* substitutional B on Si site 4 of plane 3, with 4 Si nearest neighbors, in sample 14 of an amorphous Ti₀.₅₀Si₀.₅₀ contact to Si: r²SCAN (our DFT code, on VASP's structure) segregation energy relative to the bulk -0.51 eV, change in electron Schottky barrier height 0.295 eV
* P-for-Ge substitution at plane 4, site 3 (1 Ge + 3 Si coordination) in a-Ti₀.₅₀(Si,Ge)0.50-on-Si₀.₅Ge₀.₅ contact sample 6: DFT-r2SCAN dopant-induced volume change ΔV -3.02 Å3, remaining energy difference once the dopant is removed 0.0016 eV, absolute residual ΔV after dopant removal 0.23 Å3